uncovered Ru(0001) compared with a SiOCH surrogate, methylated amorphous SiO2 carrying 2.8 Si-bound CH3 and 1.4 OH per nm², initial uptake of tricarbonyl(2,3-dimethylbutadiene)ruthenium after the inhibitor (dimethylamino)trimethylsilane (100 Pa; a layer with a one-molecule gap in each cell wherever it stays, which leaves SiOCH with none), precursor partial pressure 10 Pa | transition-state theory on rev-vdW-DF2//r2SCAN+rVV10 (no better than guessing on published processes) (remark: this method missed its lab check on sticking probabilities; first steps on ideal surfaces, not a film's selectivity; one patch of a glass that a learned potential made; the slab may have a lower form; this approach missed its lab check on selectivity; uptake on Ru(0001) may be too high; uptake on SiOCH may be too low) | log10 of the ratio of the uptake rate on Ru(0001) to that on SiOCH at 150 °C 14.3